a hydrogen-like model (on r²SCAN's band mass) predicts that As in an interstitial position (As_i) in lead disulfide (I4/mcm) (remark: a hydrogen-like estimate) has an acceptor ionization energy ΔEA from the valence band edge of 0.00 eV and an ionization energy of the deepest defect level, measured from the nearer band edge of 0.00 eV. r²SCAN+rVV10, against HSE06's band edges predicts that Ga on C's site in C2S2F4 (Pbca) (remark: relaxed again to a volume 10% smaller than its try's) has an acceptor ionization energy ΔEA from the valence band edge of 2.35 eV, an ionization energy of the deepest defect level, measured from the nearer band edge of 2.20 eV, a peak emission energy Eem of the defect of 1.46 eV and a defect capture barrier Eb (classical) of 0.71 eV. r²SCAN+rVV10, against HSE06's band edges gives a Cu atom occupying a Mg lattice site (Cu_Mg) in BaBiFMg (P4/nmm) an acceptor ionization energy ΔEA from the valence band edge of 0.25 eV and an ionization energy of the deepest defect level, measured from the nearer band edge of 0.25 eV. r²SCAN, against HSE06's band edges predicts that an In atom occupying a Si lattice site (In_Si) in CdP4Si2Zn (I-4) has an acceptor ionization energy ΔEA from the valence band edge of 0.23 eV and an ionization energy of the deepest defect level, measured from the nearer band edge of 0.23 eV. a hydrogen-like model (on r²SCAN's band mass) predicts that N in an interstitial position (N_i) in Cu2SeSiTe2 (Cmc21) (remark: a hydrogen-like estimate) has an acceptor ionization energy ΔEA from the valence band edge of 0.04 eV. r²SCAN, against HSE06's band edges predicts that F in an interstitial position (F_i) in zinc orthosilicate (I-42d) has an acceptor ionization energy ΔEA from the valence band edge of 1.29 eV and an ionization energy of the deepest defect level, measured from the nearer band edge of 1.29 eV. r²SCAN+rVV10, against HSE06's band edges gives an Ag atom occupying a Mg lattice site (Ag_Mg) in magnesium telluride (F-43m) an acceptor ionization energy ΔEA from the valence band edge of 1.09 eV and an ionization energy of the deepest defect level, measured from the nearer band edge of 1.09 eV. a hydrogen-like model (on r²SCAN's band mass) gives F in an interstitial position (F_i) in CdCu2S3SeSn (Cm) (remark: a hydrogen-like estimate) an acceptor ionization energy ΔEA from the valence band edge of 0.06 eV and an ionization energy of the deepest defect level, measured from the nearer band edge of 0.06 eV.